Crystal & Case & Theory & Result \\
\hline
gallium phosphide & missing P atom adjacent to N substituting for P (VP–NP), charge state -1, C1 symmetry & r2SCAN meta-GGA & average N–Ga bond length (4 bonds of the defect N, 64-site supercell, single k-point) 2.055 angstrom; total spin magnetic moment 0 Bohr magnetons \\
gallium arsenide & Se substituting for As adjacent to N substituting for As (SeAs–NAs), Cs-symmetric defect, net charge +1 & PBEsol at r2SCAN's lattice & average N–Ga bond length (4 bonds of the defect N, 64-site supercell, single k-point) 2.070 angstrom \\